Calculated properties

Calculations on the NbO(OH)₂-NHNbO(OH)₂ + OH⁻ reaction in water (Nb–N cleavage, cluster model of an oxidized Nb nitride surface) (hydrolysis in 1 M etchant with 3 extra explicit solvent waters) with PBE0-D3(BJ)/SMD//B3LYP-D4 (remark: this method missed its lab check; the change with temperature is unreliable; the metal has fewer neighbors than in many solids, so may react far more easily than its film; the metal may hold too few waters; ωB97M-V's barriers on metals are below measured ones; forms with a further bridge, which can be much lower, were left out) yield a decadic logarithm of the Eyring–Polanyi rate per bond in s⁻¹ at 80 °C with etchant at 1 mol dm⁻³ of 8.4. Calculations on interstitial C next to a vacancy of Al in Al6Re in Cmcm (vacancy on the 8g Al site) with RPBE (remark: not checked against measurements) yield an E_f − E_f,min for C sites, Al-rich limit bounded by zero native defect formation energy of 2.59 eV, an E_f − E_f,min for C sites, Re-rich limit bounded by zero native defect formation energy of 1.24 eV and a defect formation energy relative to the lowest-energy C site, with chemical potentials halfway between their extremes of 1.45 eV. Calculations on the band of the C-H stretch of CH3 bonded to N (the lower in wavenumber of 2 such; 4 modes per cell) at the reacting site after the step SiMe2(NMe2)2 → SiMe2(NMe2)* + NMe2* on bare α-Al2O3(0001) (1.4 nm² cell) with r²SCAN+rVV10 (remark: not checked against measurements; other bonds also changed, which the equation doesn't show; the product may have lower forms) yield an IR intensity per cell with the field normal to the surface of 120 km/mol. Calculations on a shorted capacitor of polar (Pca21) ZrO2 (111) between Ru(0001) electrodes (6 cation planes thick, hcp Ru strained to fit the film, abrupt single-domain model, polarization counted from cubic fluorite, with 1/2 O removed and 1/2 N added for each outermost cation at its top interface, polarized toward the top interface, at the interface that the polarization points away from) with r²SCAN+rVV10 (remark: not checked against measurements) yield a surface density of contacts between the film's O and the electrode's Ru of 10.9 per nm², a shortest O(film)–Ru(electrode) distance of 1.98 angstrom, a mean contact distance between the film's oxygen and the electrode's ruthenium atoms of 2.18 angstrom, a surface density of contacts between the film's Zr and the electrode's Ru of 32.8 per nm², a shortest Zr(film)–Ru(electrode) distance of 2.92 angstrom and a mean contact distance between the film's zirconium and the electrode's ruthenium atoms of 3.42 angstrom. With rev-vdW-DF2, we obtain for chd adsorbed on Rh(111) precovered with 7.9 CO per nm² (1.01 nm² cell, chd: 1,3-cyclohexadiene) a net QTAIM charge on the adsorbate of 0.31 e, a Δφ on adsorption of -1.08 eV and a top harmonic vibrational frequency of the adsorbed species of 3146 cm^-1. With PBE0-D3(BJ) on r²SCAN+rVV10 geometries, we obtain for the reaction B-C + CH3OH → B-OCH3 + H-C of one molecule with one B-C bond in amorphous SiBCN with 8 at.% H (Si₂₈B₂₄N₅₄C₈H₁₀ model) (one representative bond, d(B–C) = 1.6 Å, attacked B bound to 2 N + 1 C, leaving C to 2 B + 2 Si, angles to the bond at C = 92°, 118°, 121°) (remark: barely checked against measurements; the glass is a bond-switching model; other bonds change too; this glass's gap and easiest reactions may be those of defects; probably about 0.2 eV too low, to judge by coupled cluster on molecules; includes the molecule's move from another atom, where it may react more easily) an energy barrier relative to the most stable pre-reaction complex at the bond of 3.27 eV. Calculations on the reaction AsCl3(g) → AsCl2* + Cl* (dissociative adsorption) at neighbouring atoms of two dimers in one row (bare Si and bare Si) on otherwise H-terminated Si(001)-(2×1) (2.36 nm² supercell) with r²SCAN+rVV10 (remark: not checked against measurements) yield a pre-reaction adsorption energy, negative when bound of -0.91 eV and an E(product) − E(separated reactants) of -3.36 eV. Calculations on a C atom (bonded to 2 H, C and Ga, and to Ta of the surface) of intact adsorbed GaEt3 on bare cubic TaN(100), distorted (coverage 0.65 per nm²) with RPBE ΔSCF on r²SCAN+rVV10 geometries (remark: not checked against measurements; the thin slab distorts; the surface is metastable, as it has a lower form; the slab is probably too thin, so it may be 0.4 eV off) yield a core-level C 1s binding-energy shift (relative to C bonded to 2 H, C and Ga in gaseous GaEt3, after adding the adsorbate-free surface's work function) of -1.68 eV.